First-principles data

Ruddlesden-Popper-type Sr₄Ti₃O₁₀ in which Sr is partly replaced by La and Na (2 and 2, respectively, per 2 formula units) (lowest arrangement found, stress-free, space group Pc, the ideal Ruddlesden-Popper cell's axes a ≤ b, single domain at 0 K and fixed strain) was studied in r²SCAN+rVV10 with PBEsol's Born charges and ε∞ (remark: this method missed its lab check; the Ruddlesden-Popper cell can't hold tilts that may lower it; the cell is polar, so this may be a frozen ferroelectric's response; its symmetry isn't settled; its force constants are noisier than usual), where its induced polarization along b at 1 MV/cm for the field polarity with the larger response equals 7.89 μC/cm2 and its energy stored per unit volume in a 1 MV/cm field along the softer of the ±b directions equals 3.65 J/cm³.